DFT results

[HSE06 on r2SCAN geometries] amorphous In-Ga-Zn oxide (In:Ga:Zn = 2:1:1), H atom (neighbours In at 1.95 Å (which has 4 O), In at 2.03 Å (6 O); nearest O at 2.60 and 2.66 Å) at an O vacancy holding one H (charge 0; as H on metal; the missing O was bonded to 3 In and 1 Zn; nearest metals In at 1.8 Å, Zn at 2.1 Å, In at 2.2 Å, In at 2.4 Å and Ga at 3.3 Å) (remark: not checked against measurements; a learned potential made the glass; it may ionize in a larger cell; this form is never the stable one in HSE06): isotropic ¹H hyperfine coupling = 217 MHz, principal ¹H hyperfine value (smallest in size) = 215 MHz, principal ¹H hyperfine value (middle in size) = 216 MHz, principal ¹H hyperfine value (largest in size) = 220 MHz
[PBE0-D3(BJ)/SMD//B3LYP-D4 with no outer waters and a literature proton hydration energy] dissociation of [Zn(C₅H₇O₂)(H₂O)₄]⁺ into [Zn(C₅H₇O₂)(OH)(H₂O)₃] and H⁺ in aqueous solution, ligand, in any protonation state: acetylacetonate (remark: the same calculation in ωB97M-V/SMD missed its lab check; the method's mean absolute error on like measurements is 4.1 log units): pKa at 25 °C = 12.5
[r²SCAN] amorphous InGaZnO4, O atom (bonded to 2 In and 1 Ga; 3.40 Å from the defect) at an O vacancy holding one H (charge +1; as H on metal; the missing O was bonded to 3 In and 1 Zn; nearest metals Zn at 1.8 Å, In at 2.1 Å, In at 2.4 Å, In at 2.5 Å and Ga at 3.6 Å) (remark: not checked against measurements; a learned potential made the glass; without the cell's charged background, about 0.2 eV higher per unit of positive charge; with the core hole its sign may differ): initial-state O 1s binding-energy shift (relative to its element's mean in the defect-free film) = 0.01 eV, initial-state O 1s binding-energy shift (relative to the same atom without the defect) = 0.17 eV
[optB88-vdW//rev-vdW-DF2] NiCp(NO) adsorbed on Si-terminated NiSi2(111) (remark: the same calculation in rev-vdW-DF2 missed its lab check on binding energies): harmonic free energy of adsorption at 10 Pa (200 °C) = -0.40 eV, harmonic free energy of adsorption at 10 Pa (300 °C) = -0.13 eV, harmonic free energy of adsorption at 10 Pa (400 °C) = 0.14 eV
[HSE06 ΔSCF on r2SCAN+rVV10 geometries] dehydrated amorphous SiO₂ with strained, exposed Si sites and 1.4 free OH/nm², C atom (in C2H5; bonded to 3 H and C) of reacted GaEt3 (split into C4H10Ga (on O) and C2H5 (on Si)), surface coverage 0.69 nm⁻² (remark: not checked against measurements; one small patch, and a learned potential made the glass; the surface is metastable, as it has a lower form; other products may be lower): core-level C 1s binding-energy shift (relative to C bonded to 3 H and C in gaseous GaEt3) = 0.57 eV
[TASK on r2SCAN+rVV10 geometries] hexagonal 2H-WSe₂ (P63/mmc) with W sites 4.17% occupied by Re (6.7×10²⁰ dopants/cm³), bulk layered crystal, periodic array of neutral dopants, at the undoped r2SCAN+rVV10 lattice, site symmetry mm2, no spin-orbit coupling (remark: not checked against measurements; another form is close in energy, and other methods may prefer it): theoretical mean energy of the majority-spin Re d level in the gap (above the valence band edge) = 0.94 eV, theoretical bottom of the majority-spin Re d level in the gap (above the valence band edge) = 0.73 eV, theoretical top of the majority-spin Re d level in the gap (above the valence band edge) = 1.03 eV, filling of the majority-spin Re d level in the gap = 100 %, share on Re of the majority-spin Re d level in the gap = 33 %
[LAK on r2SCAN geometries] amorphous In-Ga-O with In:Ga = 3:1, Ga atom (bonded to 4 O; 2.46 Å from the defect) at interstitial H (charge -1; as a hydroxyl; nearest metals Ga at 2.5 Å, Ga at 2.5 Å, In at 2.5 Å, In at 2.6 Å and In at 2.7 Å) (remark: such values missed their lab check; a learned potential made the glass; metals trap two of the electrons, and in HSE06 such forms are almost never as stable as charge +1; the sign means little, as η is near 1): quadrupole coupling C_Q of ⁷¹Ga = -14.1 MHz
[rev-vdW-DF2] scission of surface-bound Co(CO)₂(NO) into surface-bound Co(CO)₂ and NO on the Co/Si termination of CoSi(100) (remark: this method puts whole depositions too far uphill): reaction energy (each species adsorbed separately) = -0.02 eV